DFT results

TM predicts that rhombohedral vanadium sesquioxide has a R at 589 nm of 14.89 %, a refractive index at 589 nm of 1.992, an absorption index k at 589 nm of 0.640, a refractive index at 193 nm of 2.524 and an absorption index k at 193 nm of 1.178.
GGA-PBEsol gives VMoO5 in P4/n a R at 589 nm of 12.56 %, a refractive index at 589 nm of 1.900, an absorption index k at 589 nm of 0.530, a refractive index at 193 nm of 1.665 and an absorption index k at 193 nm of 1.128.
GGA-PBEsol gives NiCo₅ in Pm (remark: doubtful: it relaxed to a cell whose proportions differ from the given one's by over 8%) a R at 589 nm of 72.31 %, a refractive index at 589 nm of 3.183, an absorption index k at 589 nm of 5.337, a refractive index at 193 nm of 1.558 and an absorption index k at 193 nm of 2.183.
HSE06+BSE gives BaGeN₂ in I-42d a R at 589 nm of 18.91 % and a refractive index at 589 nm of 2.539.
MS2 gives AlPtHf in P-62m (remark: doubtful: the cells may differ in a second way, such as a distortion that only some of them made, so their differences needn't come from the stated change) a R at 589 nm of 58.88 %, a refractive index at 589 nm of 3.947, an absorption index k at 589 nm of 3.731, a refractive index at 193 nm of 1.751 and an absorption index k at 193 nm of 2.268.
r2SCAN meta-GGA predicts that Zr3Ti3GaBi2 in P-62m has a R at 589 nm of 49.50 %, a refractive index at 589 nm of 2.806, an absorption index k at 589 nm of 2.782, a refractive index at 193 nm of 2.007 and an absorption index k at 193 nm of 2.773.
r2SCAN+D3(BJ) gives Ge-site Li in GeS₂ (germanium disulfide) in P4₂/nmc (1 in every 8 substituted) a R at 589 nm of 17.00 %, a refractive index at 589 nm of 2.384 and a refractive index at 193 nm of 1.915.
GGA-PBEsol predicts that AgSbSe in Pnma has a R at 589 nm of 39.08 %, a refractive index at 589 nm of 3.521, an absorption index k at 589 nm of 1.637, a refractive index at 193 nm of 1.582 and an absorption index k at 193 nm of 2.031.
rev-vdW-DF2 gives CoC₄N₆ (cobalt dicyanamide) in P4₂/mnm (remark: doubtful) a R at 589 nm of 18.03 %, a refractive index at 589 nm of 2.448, an absorption index k at 589 nm of 0.239, a refractive index at 193 nm of 1.461 and an absorption index k at 193 nm of 0.802.
MS-B86bl gives Pd₄W in I4/m a R at 589 nm of 66.50 %, a refractive index at 589 nm of 5.186, an absorption index k at 589 nm of 4.864, a refractive index at 193 nm of 0.918 and an absorption index k at 193 nm of 2.029.
r2SCAN meta-GGA predicts that Ta6OsRu in P4/mmm has a R at 589 nm of 54.62 %, a refractive index at 589 nm of 3.466 and a refractive index at 193 nm of 1.817.
GGA-PBEsol gives a neutral vacant Rb site in MgRbBO₃ in P2₁3 (simulation box of 24 atoms) a R at 589 nm of 3.936 %, a refractive index at 589 nm of 1.494, an absorption index k at 589 nm of 0.024, a refractive index at 193 nm of 1.875 and an absorption index k at 193 nm of 0.133.